{"compound": "gaseous ReBr", "system": "name: rhenium monobromide", "method": "PBE0-D3(BJ)//ωB97X-D3(BJ)", "remark": "not checked against measurements", "vertical electron detachment energy of the anion [eV]": 1.75}
{"compound": "Mo-doped polar orthorhombic (Pca2_1) HfO₂ with Mo on 6.25% of the cation sites and compensating vacancies on 3.12% of the cation sites", "system": "zero stress, one Hf₂₉Mo₂O₆₄ special quasirandom structure (SQS)", "method": "HSE06 hybrid DFT", "average low-frequency dielectric constant at constant strain": 24.1, "static dielectric constant along the long a axis at fixed strain": 20.4, "κ along b (static, fixed strain)": 24.3, "static dielectric constant along the polar c axis at fixed strain": 27.5}
{"compound": "the gas-phase dissociation CHClBrI → CHClI + Br", "method": "CCSD(T)//ωB97X-D3(BJ)", "remark": "not checked against measurements", "BDE at 0 K [eV]": 2.48}
{"compound": "gaseous MnMe2⁻", "system": "quintet, anion of: dimethylmanganese", "method": "ωB97X-D3(BJ)", "vibrational zero-point energy [eV]": 1.802}